Calculated properties

With HSE, we obtain for the (001) surface of tetragonal lithium scandium tetrafluoride (LiScF4) (space group #88) (thickness t = 5.0 Å) an ionization energy of 10.73 eV.
With r²SCAN, we obtain for the (110) surface of cubic NaReF6 (space group #225) (thickness t = 8.9 Å) an ionization energy of 6.17 eV.
With N12-SX, we obtain for a (100) thin film of barium copper sulfide fluoride (BaCuSF) (thickness ~8 Å, Br replacing the outermost F atoms) an ionization energy of 5.26 eV.
Calculations on a two-dimensional structure of orthorhombic GdSI (space group #59) (1 monolayer) with r2SCAN+D3(BJ) yield an ionization energy of 6.89 eV.
With HSE, we obtain for the (001) surface of orthorhombic vanadium(III) oxyfluoride (VOF) (space group #62) (thickness t = 10.3 Å) an ionization energy of 5.91 eV.
With vdW-DF3-opt2, we obtain for a two-dimensional structure of monoclinic Pb5S2I6 (space group #12) (3-layer slab) an ionization energy of 5.99 eV.
Calculations on the Nb_Re defect in a sheet of ZrReS4 (1-in-6 replacement) with HSE yield an ionization energy of 5.93 eV.
With rVV10, we obtain for a two-dimensional structure of rhombohedral Nb2Mo2O11 (space group #166) (1 monolayer) an ionization energy of 8.76 eV.
With GGA-PBEsol, we obtain for the (001) surface of monoclinic Ca2BiF (space group #14) (thickness t = 6.9 Å) an ionization energy of 3.48 eV.
Calculations on the (10-11) surface of trigonal Hf2CN4 (space group #164) (thickness t = 14.2 Å) with HISS+SOC yield an ionization energy of 6.64 eV.
Calculations on the (10-11) surface of MgCu2Se2 (space group R-3m) (10.0 Å film) with vdW-DF-cx yield an ionization energy of 4.95 eV.
With rev-vdW-DF2, we obtain for a sheet of SnGeS2Se2 (space group P21/m) (1 layer) (remark: doubtful) an ionization energy of 6.25 eV.
Calculations on the (001) surface of monoclinic silver(I) tellurite (Ag2TeO3) (space group #14) (thickness t = 3.6 Å) with HSE12s yield an ionization energy of 5.51 eV.
Calculations on the (010) surface of CdGePAs (space group Cc) (16.5 Å film) with r²SCAN yield an ionization energy of 5.35 eV.
Calculations on the (100) surface of tetragonal ordered CsCl0.75Br0.25 (space group #139) (thickness t = 7.0 Å) with PBEsol+D3 yield an ionization energy of 5.55 eV.
With HSE03, we obtain for the (100) surface of Pb4SnTe5 (space group Immm) (6.8 Å film) an ionization energy of 4.40 eV.